Calculated properties

zinc-blende CdS (space group F-43m), Pb on Cd's site by r²SCAN -> nearest-neighbor Pb-S distance (charge state +2) 2.52 angstrom, distance of the Pb atom from the lattice site, charge +2 0.03 angstrom